DFT results

When dissociative electron attachment to gas-phase SbCl₃(NH₃) yielding Cl⁻ and SbCl₂(NH₃) is calculated with ωB97M-V//ωB97X-D3(BJ) (remark: not checked against measurements), the thermodynamic threshold energy at 0 K is -0.15 eV.
When the gas-phase ion-pair formation e⁻ + WO(OH)2 → WO(OH)⁺ + OH⁻ + e⁻ is calculated with CCSD(T)//ωB97X-D3(BJ) (remark: not checked against measurements), the thermodynamic threshold energy at 0 K is 11.63 eV.
We ran r²SCAN-D4//ωB97X-D3(BJ) on the dissociative attachment process e + TiH₂F → F + TiH₂⁻ in the gas phase (remark: not checked against measurements; a ground state's spin is unsure) and found that its thermodynamic threshold energy at 0 K is 5.70 eV.
When the gas-phase dissociative ionization e⁻ + Mo(NtBu)2H → Mo(NtBu)2⁺ + H + 2 e⁻ is calculated with B2GP-PLYP-D3(BJ)//ωB97X-D3(BJ) (remark: not checked against measurements; spin-contaminated), the thermodynamic threshold energy at 0 K is 9.65 eV.
When the gas-phase dissociative ionization e⁻ + Ru(C6H6)(chd) → Ru(chd)⁺ + C6H6 + 2 e⁻ (chd: 1,3-cyclohexadiene) is calculated with r²SCAN-D4//ωB97X-D3(BJ) (remark: not checked against measurements), the thermodynamic threshold energy at 0 K is 9.17 eV.
We ran PBE0-D3(BJ)//ωB97X-D3(BJ) on the gas-phase dissociative electron attachment e⁻ + SnH(OH)3 → Sn(OH)3⁻ + H (remark: not checked against measurements) and found that its thermodynamic threshold energy at 0 K is 0.03 eV.
When the gas-phase dissociative electron attachment e⁻ + BMe2(NH2) → BMe2 + NH2⁻ is calculated with B2GP-PLYP-D3(BJ)//ωB97X-D3(BJ) (remark: not checked against measurements), the thermodynamic threshold energy at 0 K is 5.11 eV.
We ran r²SCAN-D4//ωB97X-D3(BJ) on the gas-phase dissociative ionization e⁻ + HfCl4(PMe3) → HfCl4⁺ + PMe3 + 2 e⁻ (remark: not checked against measurements) and found that its thermodynamic threshold energy at 0 K is 12.24 eV.
When dissociative electron attachment to gas-phase Al(CF₃)Cl₂ producing AlCl₂⁻ and CF₃ is calculated with B2GP-PLYP-D3(BJ)//ωB97X-D3(BJ) (remark: not checked against measurements), the thermodynamic threshold energy at 0 K is 0.94 eV.
When the gas-phase dissociative ionization e⁻ + Si(OMe) → Si⁺ + OCH3 + 2 e⁻ is calculated with B2GP-PLYP-D3(BJ)//ωB97X-D3(BJ) (remark: not checked against measurements), the thermodynamic threshold energy at 0 K is 12.54 eV.
When dissociative electron attachment to gas-phase P(O)H yielding H⁻ and PO is calculated with ωB97M-V//ωB97X-D3(BJ) (remark: not checked against measurements), the thermodynamic threshold energy at 0 K is 2.05 eV.
We ran r²SCAN-D4//ωB97X-D3(BJ) on the gas-phase dissociative ionization e⁻ + ZnEtBr → ZnBr + C2H5⁺ + 2 e⁻ (remark: not checked against measurements) and found that its thermodynamic threshold energy at 0 K is 10.96 eV.